Simulation summary

| Compound | Symmetry | Theory | Result |
|---|---|---|---|
| monoclinic CaThI2Br4 | C2 | r2SCAN+D3(BJ) | mean bond length at the I site for 2-fold coordination 3.101 angstrom; mean bond length at the Br site for 2-fold coordination 2.864 angstrom |
| monoclinic ScOI | C2/m | r2SCAN+D3(BJ) | mean bond length at the I site for 2-fold coordination 3.063 angstrom |
| monoclinic K2C4N4IBr | C2/m | DFT-PBEsol | mean bond length at the I site for 2-fold coordination 2.258 angstrom; mean bond length at the Br site for 2-fold coordination 2.099 angstrom |
| CdI3 | C2 | DFT-PBEsol | mean bond length at the I site for 2-fold coordination 2.832 angstrom |
| Pd2Te2IBr3 | Pm | r2SCAN+D3(BJ) | mean bond length at the I site for 2-fold coordination 3.080 angstrom; mean bond length at the Br site for 2-fold coordination 2.759 angstrom |
| triclinic N4IBr3Cl4 | P-1 | r2SCAN+D3(BJ) | mean bond length at the I site for 2-fold coordination 2.556 angstrom |
| triclinic RbCdIrIBr3Cl2 | P1 | hybrid DFT (HSE06) | mean bond length at the I site for 2-fold coordination 2.796 angstrom |
| monoclinic PdTeIBr | P21/m | r2SCAN+D3(BJ) | mean bond length at the I site for 2-fold coordination 3.093 angstrom; mean bond length at the Br site for 2-fold coordination 2.682 angstrom |
| Nb2O2I3Br | P1 | r2SCAN+D3(BJ) | mean bond length at the I site for 2-fold coordination 2.852 angstrom |
| monoclinic InIBr2 | Cm | HSE06+D3 | mean bond length at the I site for 2-fold coordination 2.881 angstrom |